OH-terminated α-cristobalite SiO<sub>2</sub>(101) with 4.9 OH nm⁻² as single silanols, reaction O-WCl5* + H2O → O-WCl4(OH)* + HCl (co-reactant's ligand exchange; following O-H* + WCl6 → O-WCl5* + HCl; the grafted W is bonded to one O of the surface), in-plane supercell area of 1.63 nm²
functional: RPBE//r2SCAN+rVV10
remark: r2SCAN+rVV10 missed its lab check on barriers
activation energy E<sub>a</sub> measured from the adsorbed state: 1.34 eV
energy of the activated complex with the isolated reactants taken as zero: 0.95 eV
ΔE‡_rev (adsorbed products → TS): 1.12 eV